SOGGA11 predicts that C<sub>6</sub>H<sub>8</sub>Cl<sub>6</sub>Cu<sub>2</sub>N<sub>4</sub> [#2] (biaxial ε<sub>∥</sub> = -0.8%, (001) plane) (remark: not the ground state) has a magnetic moment of 0.08 μB per atom.
OFR2 predicts that Hf<sub>2</sub>TiRu [#123] (under biaxial strain of +1.5% in the (001) plane, other dimensions fixed) has an average DOS within approximately ±0.2 eV of the Fermi level of 1.292 states/eV per atom, an average Fermi velocity of 2.835 10⁵ m/s, a strain energy per atom of 7.990 meV/atom and an average in-plane stress (tensile positive) of 5.163 GPa.
MACE-MPA-0 (machine-learned potential) predicts that Sr<sub>2</sub>Ag<sub>2</sub>CoO<sub>2</sub>Se<sub>2</sub> [#139] has a volume of 18.8 Å³/atom.
PBEsol gives ScTiP2 [R-3m] (on the lattice of ScHfP2) an average DOS within approximately ±0.2 eV of the Fermi level of 0.559 states/eV per atom, an average Fermi velocity of 4.002 10⁵ m/s, an arithmetic mean of the Voigt and Reuss shear moduli of 64.70 GPa, a Hill-averaged Young's modulus of 157.0 GPa, an elastic constant C<sub>11</sub> of 172.9 GPa and an elastic constant C<sub>12</sub> of 42.23 GPa.
TASK predicts that Hf<sub>2</sub>Sn<sub>3</sub>S<sub>4</sub>Se<sub>6</sub> [#156] (under biaxial strain of +1.5% in the (0001) plane, other dimensions fixed) has a theoretical direct band gap of 1.866 eV.
PET-OMat-S (machine-learned potential) gives FeTi2Te4 [C2/m] an arithmetic mean of the Voigt and Reuss shear moduli of 31.76 GPa, a Hill-averaged Young's modulus of 75.27 GPa, a polycrystalline Poisson's ratio ν (Hill average) of 0.185, a v<sub>L</sub> (polycrystal) of 3.507 km/s, a polycrystalline transverse sound velocity of 2.180 km/s and a θ<sub>D</sub> from elastic constants of 249.8 K.
PBEsol gives ordered Sc<sub>2</sub>SnTe<sub>0.25</sub>Se<sub>0.75</sub> [#166] an enthalpy of formation of -1.07 eV/atom.
OFR2 predicts that U<sub>2</sub>TlSe<sub>6</sub> [#71] (biaxial ε<sub>∥</sub> = +3.6%, (001) plane) (remark: doubtful: the k-mesh, or the interpolation on it, may be too coarse) has a magnetic moment of 0.39 μB per atom.
PBEsol gives GaAl4P2As3 [R3m] (+1.8% shear strain between [11-20] and [0001]) (remark: doubtful) a m<sub>e</sub>* of 0.34 mₑ.
LDA gives Y3IrZn2 [P4/mmm] (remark: doubtful: it includes the strain energy of another functional's geometry) an enthalpy of formation of -0.49 eV/atom.
r2SCAN+rVV10 predicts that TiZr2S2Se4 [P3m1] (at 0.5 GPa) has a lattice parameter along the a axis of 3.667 angstrom, a lattice parameter c of 17.89 angstrom, a theoretical density of 4.863 g cm⁻³, a mean nearest-neighbour (NN) spacing of 2.587 angstrom and a mean Zr-site bond distance (CN = 6) of 2.640 angstrom.
SevenNet-l3i5 (machine-learned potential) predicts that Ta<sub>5</sub>WNb<sub>6</sub> [#71] (remark: without LO-TO splitting) has a highest Γ-point phonon frequency of 198 cm⁻¹.
OFR2 predicts that Co2PtNi [P4/mmm] (-1.6% biaxial strain in the (001) plane) has a theoretical VBM–CBM gap of 0.00 eV.
r2SCAN predicts that La2PdPtGe2N2 [P-4m2] (+0.8% uniaxial strain along [110]) has a lattice parameter along the a axis of 4.017 angstrom, a lattice parameter c of 8.762 angstrom, a theoretical density of 8.839 g cm⁻³, a mean nearest-neighbour (NN) spacing of 2.151 angstrom, a minimum first-shell coordination distance d<sub>min</sub> of Ge of 1.885 angstrom and a maximum first-shell bond length around germanium of 1.885 angstrom.
optB88-vdW predicts that Ni<sub>3</sub>Te<sub>4</sub> [#166] (at p = 15 GPa) has a theoretical VBM–CBM gap of 0.00 eV.
TPSS gives Hf4Se7Te [P3m1] (-4.5% biaxial strain in the (0001) plane, other dimensions held) a theoretical VBM–CBM gap of 0.00 eV.